Calculated properties

- orthorhombic Al2Pd8Hf (Immm), (010) face, 10.3 Å thin film: HISS (remark: doubtful: it includes the strain energy of another functional's geometry) surface energy γ 1.80 J m-2
- triclinic Sr2GeAsSb (P-1), (100) face, 13.5 Å thin film: rMS-RPBEl (remark: doubtful: it includes the strain energy of another functional's geometry) surface energy γ 0.38 J m-2
- tetragonal Rh4Ir (I4/m), (110) face, 4.2 Å thin film: r2SCAN+D3(BJ)-ATM surface energy γ 3.11 J m-2
- hexagonal Sn3NiRu2Sc3 (P-62m), (10-10) face, 12.8 Å thin film: PET-OMat-S (machine-learned potential) surface energy γ 1.39 J m-2
- HfPdAs (P-62m), (10-10) surface, 11.5 Å film: HSE06 (remark: doubtful: it includes the strain energy of another functional's geometry) surface energy γ 1.60 J m-2
- PtAuGa2 (Pmc21), (010) surface, 12.7 Å film: PBEsol surface energy γ 1.39 J m-2
- cubic Au2ScMg (Fm-3m), (110) face, 14.0 Å thin film: r2SCAN-L (remark: doubtful: it includes the strain energy of another functional's geometry) surface energy γ 1.05 J m-2
- tetragonal Cu4ScY5 (P4/mmm), (110) face, 9.7 Å thin film: HSE06 (remark: doubtful: it includes the strain energy of another functional's geometry) surface energy γ 1.07 J m-2
- tetragonal Al2AuSc3 (P4/mmm), (110) face, 4.8 Å thin film: r2SCAN+SOC surface energy γ 1.36 J m-2
- tetragonal MoTiN (I4_1md), (110) face, 5.9 Å thin film: PBEsol surface energy γ 2.95 J m-2
- tetragonal GaFe5Ti4 (P4/mmm), (101) face, 5.7 Å thin film: r2SCAN+rVV10 (remark: doubtful: it includes the strain energy of another functional's geometry) surface energy γ 2.61 J m-2
- Fe5Co4 (I4/mmm), (100) surface, 8.4 Å film: PBEsol surface energy γ 2.93 J m-2
- cubic InAgPdHf (F-43m), (110) face, 9.3 Å thin film: r2SCAN+rVV10 surface energy γ 1.69 J m-2
- orthorhombic Ti2HfSb (Cmcm), (110) face, 7.6 Å thin film: HSE06 (remark: doubtful: it includes the strain energy of another functional's geometry) surface energy γ 2.12 J m-2
- Cd3Hg2S3Se2 (C2), (100) surface, 14.1 Å film: LDA (remark: doubtful: it includes the strain energy of another functional's geometry) surface energy γ 0.72 J m-2
- monoclinic ordered PbS0.6Se0.4 (C2/m), (100) face, 12.2 Å thin film: r2SCAN+SOC (remark: doubtful: it includes the strain energy of another functional's geometry) surface energy γ 0.33 J m-2
- rhombohedral AgPd2La3 (R-3c), (11-20) face, 7.7 Å thin film: SevenNet-0 (machine-learned potential) (remark: doubtful: the cells may differ in a second way, such as a distortion that only some of them made, so their differences needn't come from the stated change) surface energy γ 0.56 J m-2
- monoclinic Mo2Ti3WC6 (C2/m), (100) face, 13.7 Å thin film: r2SCAN+SOC (remark: doubtful: it includes the strain energy of another functional's geometry) surface energy γ 3.14 J m-2
- orthorhombic ZnBeS2 (Pna2_1), (100) face, 6.2 Å thin film: WC (remark: doubtful: it includes the strain energy of another functional's geometry) surface energy γ 0.67 J m-2
- tetragonal ordered CoGa0.8Al0.2 (P4/mmm), (110) face, 8.0 Å thin film: HSEsol (remark: doubtful: it includes the strain energy of another functional's geometry) surface energy γ 2.16 J m-2
- hexagonal PdCrP (P-62m), (10-10) face, 10.9 Å thin film: r2SCAN surface energy γ 1.35 J m-2
- hexagonal ordered ScTe0.5Se0.5 (P6_3/mmc), (11-20) face, 7.8 Å thin film: HSE06 (remark: doubtful: it includes the strain energy of another functional's geometry) surface energy γ 0.84 J m-2
- tetragonal BiAg5Mg4 (P4/mmm), (110) face, 9.5 Å thin film: LDA (remark: doubtful: it includes the strain energy of another functional's geometry) surface energy γ 1.00 J m-2
- hexagonal SnCuCa (P-62m), (10-10) face, 19.1 Å thin film: r2SCAN+D3(BJ) surface energy γ 1.20 J m-2